DFT results

Crystal  Symmetry  System  Theory  Remark  Result
CuAl  C2/m  Ti on Al's site, the 4i Al site whose nearest neighbor is Cu at 2.43 Å, cell with β = 125°  r2SCAN  not checked against measurements  relative formation energy of Ti (most stable site = 0) under extreme Cu-rich conditions, at which a native defect forms at no energy cost 0.00 eV; relative formation energy of Ti (most stable site = 0) under extreme Al-rich conditions, at which a native defect forms at no energy cost 0.43 eV; formation energy relative to the most stable Ti site, at the midpoint of the chemical potential range 0.00 eV
initially bare Si(100), with buckled dimers (p(2×2)), then modified (added Cl: 1.7 per nm²)  -  recoil ejection of SiCl from the surface, kick along the outward normal to the group SiCl as a whole, which has 3 Si-Si bonds to the surface and whose Si lies 1.93 Å below the highest atom, 1.18 nm² cell at 0 K, one trajectory after a recoil of 9.227 eV  r2SCAN molecular dynamics  -  net spin moment inside the atomic spheres of the SiCl at 122.9 fs 0.24 μB; net spin moment inside the atomic spheres of the SiCl at 157.04 fs 0.29 μB
amorphous Ga-Zn-O with Ga:Zn = 1:5  -  O atom (bonded to 4 Zn; 2.91 Å from the defect) at an O vacancy holding two H (charge +2; as one H on metal and a hydroxyl; the missing O was bonded to 4 Zn; nearest metals Zn at 2.1 Å, Zn at 2.2 Å, Zn at 2.3 Å, Zn at 2.8 Å and Zn at 3.7 Å)  HSE06 on r2SCAN geometries  such values missed their lab check; a learned potential made the glass  NQCC C_Q for ¹⁷O 3.35 MHz
AlN  P63mc  ordered alloy with Y on 1 of 6 Al sites, wurtzite structure, neutral Al5YN6 cell of symmetry P31m, in tension along [0001], other stresses relaxed  PBEsol  -  true stress at 15% elongation 31.7 GPa; true stress at 15.6% elongation 31.9 GPa; true stress at 16% elongation 31.9 GPa; true stress at 16.2% elongation 31.3 GPa